Computed values

Within PET-MAD-S 1.6 (machine-learned potential), Si2GeC (Pm, #6) is found to have a formation energy from the elements of 0.27 eV per atom.
Within MACE-MPA-0 (machine-learned potential), Sr3Ca5 (I4/mmm, #139) is found to have a formation energy from the elements of 0.02 eV per atom.
Within DFT-PBEsol, NiSi (Pmmn) is found to have a formation energy from the elements of -0.54 eV per atom. When NiSi (Pnma) is measured, the formation enthalpy is -20.6 kcal/mol, or -0.447 eV/atom (298 K).
Nb2GeS (Imm2) was studied in PET-OMat-S (machine-learned potential), where its formation energy from the elements equals -0.62 eV per atom.
Within DFT-PBE, corundum-type indium oxide (remark: doubtful: it includes the strain energy of another functional's geometry) is found to have a formation energy from the elements of -1.54 eV per atom. When In2O3 (R-3c) is measured, the formation enthalpy is -925.92 kJ/mol (α, 298 K).
A nanosheet of In2SeS (P-3m1, #164) (1 layer) was studied in DFT-r2SCAN (remark: doubtful: it includes the strain energy of another functional's geometry), where its formation energy from the elements equals -0.68 eV per atom.
HfPtSi2 (Pmn21, #31) was studied in MACE-MPA-0 (machine-learned potential), where its formation energy from the elements equals -0.60 eV per atom.
Within MACE-MPA-0 (machine-learned potential), a sheet of RuPd4AlI2 (I4/mmm) (1 layer) (remark: doubtful: it includes the strain energy of another functional's geometry) is found to have a formation energy from the elements of -0.31 eV per atom.
Within DFT-r2SCAN, AgRu (P-6m2, #187) (remark: doubtful: it includes the strain energy of another functional's geometry) is found to have a formation energy from the elements of 0.62 eV per atom.
Sn2SiGe3 (Cm) was studied in PBEsol+D3(BJ) (remark: doubtful: it includes the strain energy of another functional's geometry), where its formation energy from the elements equals 0.06 eV per atom.
Within DFT-PBE, ZrTiW12 (Cmmm, #65) (remark: doubtful: it includes the strain energy of another functional's geometry) is found to have a formation energy from the elements of 0.02 eV per atom.
Within DFT (LDA), a nanosheet of Al2SeS (P3m1, #156) (1 layer) is found to have a formation energy from the elements of -0.79 eV per atom.
Within DFT-PBE, Zn4S3O (P3m1, #156) is found to have a formation energy from the elements of -0.90 eV per atom.
Within DFT (LDA), TaNO (C2/m) (remark: doubtful: it includes the strain energy of another functional's geometry) is found to have a formation energy from the elements of -2.41 eV per atom.
NbWGe2Si2 (C2/m, #12) was studied in r2SCAN+rVV10 (remark: doubtful: it includes the strain energy of another functional's geometry), where its formation energy from the elements equals -0.23 eV per atom.
Within DFT-PBE, NiW (P4/mmm, #123) (remark: doubtful: it includes the strain energy of another functional's geometry) is found to have a formation energy from the elements of 0.08 eV per atom.